Computed values

Formula & System & Theory & Remark & ΔE‡ from the separately adsorbed reactants [eV] \\
\hline
surface step HI* + Cl* → HCl* + I* on an Ru(0001) slab carrying 7.9 preadsorbed Cl atoms per nm² & 1.02 nm² cell & optB88-vdW//rev-vdW-DF2 & the same calculation in rev-vdW-DF2 missed its lab check on clean surfaces' barriers; an adsorbed state may be short-lived; the barrier may be too high, as the path starts above the reactants' lowest state & 0.99 \\
reaction Mo(CH2CHCH2)Cp(CO)2* + O* → Mo(CH2CHCH2)(CO)2* + cyclo[CH(O)CHCHCHCH]* on Mo(321) & - & RPBE//rev-vdW-DF2 & the barrier may be far too high, as the path may not begin at the reactant's lowest pose; only an estimate, as no saddle converged & 3.95 \\
reaction Ir(EtCp)(chd)* + H* → Ir(chd)* + EtCpH* on Ir(111) & EtCpH: 1-ethylcyclopentadiene, chd: 1,3-cyclohexadiene & r²SCAN+rVV10//rev-vdW-DF2 & the same calculation in rev-vdW-DF2 missed its lab check; the path may rise further; only an estimate, as no saddle converged & 1.53 \\
reaction Rh(Cp)* + O* → Rh(cyclo[CCHCHCHCH])* + OH* on Rh(211) & - & r²SCAN+rVV10//rev-vdW-DF2 & the same calculation in rev-vdW-DF2 missed its lab check; the slab's lower magnetic state isn't used & 1.24 \\